1. adlayer of IrCp on Ir(111), simulation cell of 1.61 nm² in the surface plane: rev-vdW-DF2 (remark: not checked against measurements) average formation energy per adsorbed species at 0.6 per square nanometre, referred to solid iridium and the gases CH$_4$ and H$_2$ 4.85 eV, average formation energy per adsorbed species at 1.2 per square nanometre, referred to solid iridium and the gases CH$_4$ and H$_2$ 4.95 eV, average formation energy per adsorbed species at 1.9 per square nanometre, referred to solid iridium and the gases CH$_4$ and H$_2$ 5.03 eV, average formation energy per adsorbed species at 2.5 per square nanometre, referred to solid iridium and the gases CH$_4$ and H$_2$ 5.10 eV, average formation energy per adsorbed species at 3.1 per square nanometre, referred to solid iridium and the gases CH$_4$ and H$_2$ 5.14 eV, average formation energy per adsorbed species at 3.7 per square nanometre, referred to solid iridium and the gases CH$_4$ and H$_2$ 5.28 eV
2. TaSi$_2$ (P6$_2$22), Mo-for-Ta substitution: r2SCAN (remark: not checked against measurements) E$_{sol}$(Mo), μ_Mo = E$_{bulk}$(Mo), μ_Ta = E$_{bulk}$(Ta) 0.22 eV